Computed values

Calculations on an In atom (bonded to 6 O; 3.48 Å from the defect) at interstitial H (charge -1; as a hydroxyl; nearest metals In at 2.5 Å, In at 2.6 Å, In at 2.6 Å, In at 2.7 Å and In at 3.0 Å) in amorphous indium zinc oxide with an atomic In:Zn ratio of 5:1 with DFT (r2SCAN) (remark: not checked against measurements; a learned potential made the glass; it may ionize in a larger cell; metals trap two of the electrons, and in HSE06 such forms are almost never as stable as charge +1; includes a lasting rearrangement of the glass; without the cell's charged background, about 0.2 eV higher per unit of positive charge; with the core hole its sign may differ) yield an initial-state In 1s binding-energy shift (relative to its element's mean in the defect-free film) of -0.53 eV and an initial-state In 1s binding-energy shift (relative to the same atom without the defect) of -0.10 eV. Calculations on polar orthorhombic (Pca21) HfO2 with Al on 6.25% of the cation sites and Ta on 6.25% of the cation sites (0 GPa, one Hf28Al2Ta2O64 quasirandom supercell, lowest of the unconstrained ferroelectric switching paths found, 32 formula units) with r²SCAN+rVV10 (remark: not checked against measurements) yield a switching barrier of 40.2 meV per formula unit. Calculations on a surface Mo atom (bonded to 2 O and 10 Mo, and to O of the adsorbate; 1.1 Å below the adsorbate-free surface's top heavy atom) beside intact adsorbed RuCpEt(CO)2 on Mo(110), with half a layer of O in threefold hollows (2×1) (coverage 0.89 per nm²) with RPBE ΔSCF on r²SCAN+rVV10 geometries (remark: its lab check passed, but had no case like this) yield a core-level Mo 3d5/2 binding energy (from the Fermi level, calibrated to one measured line) of 228.30 eV and a core-level Mo 3d5/2 binding-energy shift (relative to the substrate's own line) of 0.41 eV. With CCSD(T) with measured sublimation enthalpies and rev-vdW-DF2's formation energy of the solid, we obtain for the reaction 3 Ir(EtCp)(cod)(g) + 5 SiH2I2(g) → Ir3Si5(s) + 3 cyclo[C(CHCH3)CHCHCHCH](g) + 3 CHCCCH(g) + 6 C2H2(g) + 31/2 H2(g) + 10 I(g) (cod: 1,5-cyclooctadiene) a reaction enthalpy at 298 K of 41.66 eV. Calculations on the decomposition step of surface-bound cyclic CCCH2CHCCHCH2CH to cyclic CCCH2CHCCCH2CH plus adsorbed H on Ir(111) with rev-vdW-DF2 (remark: not checked against measurements) yield a reaction energy (each species adsorbed separately) of -0.10 eV. With r²SCAN+rVV10, we obtain for the reaction Hf(OtBu)4 → C16H35HfO4* + H* (by C-H scission; Hf(OtBu)4 = tetrakis(tert-butoxo)hafnium) at a full inhibitor layer of acetylacetone (enol) (bound by Hacac → C5H7O2* + ½ H2; 2.5 per nm²), less one molecule per cell, on bare Ru(0001) (1.57 nm² cell) a reacting C-H distance at the transition state of 1.62 Å, a reacting H-Ru distance at the transition state of 1.72 Å and a reacting C-Ru distance at the transition state of 2.28 Å. Calculations on H on O's site in a stack of amorphous Al2O3 between W(110) electrodes with 6.2 more O per nm² (1.5 Å from the outermost atomic plane of the electrode at interface 1, coordinated by 1 Al and 3 W, 8.8×10¹³ cm⁻²) with DFT (PBEsol) (remark: one site in one model; the defect moves or rebonds away from this site) yield a number of Bader electrons that the electrode gains from the defect of 0.62 and a Bader charge of the H atom of -0.56 e. With r²SCAN ΔSCF on HSE06 geometries, we obtain for an O atom (bonded to 2 Si at 1.62 to 1.63 Å with an angle of 131°; 5.9 Å into the amorphous SiO2 from the interface) in a stack of SiO2-covered Si(110) (remark: atoms' shifts narrowly missed their lab check; one small model of the interface) a core-level O 1s binding-energy shift (relative to the mean line inside the amorphous SiO2) of 0.07 eV.